Simulation summary

formula, case, theory, remark, energy relative to the polar orthorhombic Pca2_1 film [meV per formula unit]
"tetragonal Hf₀.₅Zr₀.₅O₂:Y,Ta (P42/nmc, 6.25% Y and 6.25% Ta relative to all cations)", "epitaxially strained to the (001) plane of the polar phase at 0% biaxial strain, in its own lowest-energy orientation, single Hf₁₄Zr₁₄Y₂Ta₂O₆₄ SQS", PBEsol, the same calculation in r2SCAN+rVV10 missed its lab check, 41.7
"Hf₀.₅Zr₀.₅O₂, o-phase, Pbca, antipolar", "epitaxially strained to the (101) plane of the polar phase at +3% biaxial strain, in its own lowest-energy orientation, single Hf₁₆Zr₁₆O₆₄ SQS", r²SCAN+rVV10, not checked against measurements, -5.5
monoclinic P21/c Hf₀.₅Zr₀.₅O₂ with 3.12% cation-site Ba doping and 1.56% of O sites vacant for charge compensation, "epitaxially strained to the (001) plane of the polar phase at 0% biaxial strain, in its own lowest-energy orientation, single Zr₁₆Hf₁₅BaO₆₃ SQS", LDA, not checked against measurements, -23.5
"tetragonal (P42/nmc) phase of ZrO₂ doped with Ba on 6.25% of cation sites, with 3.12% of the O sites vacant for charge compensation", "epitaxially strained to the (111) plane of the polar phase at 0% biaxial strain, in its own lowest-energy orientation, single Zr₃₀Ba₂O₆₂ SQS", HSE06 on r²SCAN+rVV10 geometries, "the same calculation in r2SCAN+rVV10 missed its lab check; the tetragonal cell is distorted, and is tetragonal only on average", -15.3